Computed values

cesium tin fluoride (R3m); HSE06+D3; theoretical energy gap: 4.21 eV
PdNiCs2F6 (P4/mmm); r²SCAN+U; calculated density: 5.76 g/cm³; decomposition energy (negative if stable): 32 meV/atom